{"formula": "3C-silicon carbide", "case": "substitutional Sr on the C site, charge +4, no free-carrier scattering, 1e20 defects/cm³", "xc": "HSE06 (partly with r²SCAN force constants) + T-matrix and Boltzmann transport", "remark": "the same calculation in r2SCAN missed its lab check on dopants that give free carriers; the defect's scattering is probably a little low; from a small supercell, whose images affect the defect strongly; rough, as an atom is too loosely held to be harmonic", "average defect scattering rate of 2 THz phonons from the force-constant difference alone [ns⁻¹]": 7.7, "average defect scattering rate of 3 THz phonons from the force-constant difference alone [ns⁻¹]": 63, "average defect scattering rate of 4 THz phonons from the force-constant difference alone [ns⁻¹]": 15, "average defect scattering rate of 6 THz phonons from the force-constant difference alone [ns⁻¹]": 43, "average defect scattering rate of 8 THz phonons from the force-constant difference alone [ns⁻¹]": 190, "average defect scattering rate of 12 THz phonons from the force-constant difference alone [ns⁻¹]": 200}
{"formula": "indium gallium zinc oxide (ZnInGaO₄)", "sg": "R3m, rhombohedral", "case": "substitutional Mg on the In site, ordered model, charge -1, no free-carrier scattering, 1e20 defects/cm³", "xc": "PBEsol (partly with r²SCAN force constants) + T-matrix and Boltzmann transport", "remark": "the same calculation in r2SCAN missed its lab check on dopants that give free carriers; the defect's scattering is probably a little low; the real, disordered material conducts heat much less well", "average defect scattering rate of 0.5 THz phonons from the force-constant difference alone [ns⁻¹]": 0.0058, "average defect scattering rate of 1 THz phonons from the force-constant difference alone [ns⁻¹]": 0.089, "average defect scattering rate of 1.5 THz phonons from the force-constant difference alone [ns⁻¹]": 0.39, "average defect scattering rate of 2 THz phonons from the force-constant difference alone [ns⁻¹]": 1.0, "average defect scattering rate of 3 THz phonons from the force-constant difference alone [ns⁻¹]": 18, "average defect scattering rate of 4 THz phonons from the force-constant difference alone [ns⁻¹]": 23}
{"formula": "β-Ga2O3", "sg": "C2/m", "case": "Na on Ga's site, octahedral Ga site, charge -2, no free-carrier scattering, 1e20 defects/cm³", "xc": "PBEsol (partly with r²SCAN force constants) + T-matrix and Boltzmann transport", "remark": "the same calculation in r2SCAN missed its lab check on dopants that give free carriers; the defect's scattering is probably a little low", "average defect scattering rate of 1.5 THz phonons from the force-constant difference alone [ns⁻¹]": 2.0, "average defect scattering rate of 2 THz phonons from the force-constant difference alone [ns⁻¹]": 9.0, "average defect scattering rate of 3 THz phonons from the force-constant difference alone [ns⁻¹]": 70, "average defect scattering rate of 4 THz phonons from the force-constant difference alone [ns⁻¹]": 74, "average defect scattering rate of 6 THz phonons from the force-constant difference alone [ns⁻¹]": 76}
{"formula": "cubic diamond (carbon)", "case": "B in an interstitial position, charge -1, no free-carrier scattering, 1e20 defects/cm³", "xc": "PBEsol (partly with r²SCAN force constants) + T-matrix and Boltzmann transport", "remark": "the same calculation in r2SCAN missed its lab check on dopants that give free carriers; from a small supercell, whose images affect the defect strongly", "average defect scattering rate of 4 THz phonons from the force-constant difference alone [ns⁻¹]": 0.34, "average defect scattering rate of 6 THz phonons from the force-constant difference alone [ns⁻¹]": 2.1, "average defect scattering rate of 8 THz phonons from the force-constant difference alone [ns⁻¹]": 10, "average defect scattering rate of 12 THz phonons from the force-constant difference alone [ns⁻¹]": 180, "average defect scattering rate of 16 THz phonons from the force-constant difference alone [ns⁻¹]": 130, "average defect scattering rate of 24 THz phonons from the force-constant difference alone [ns⁻¹]": 120}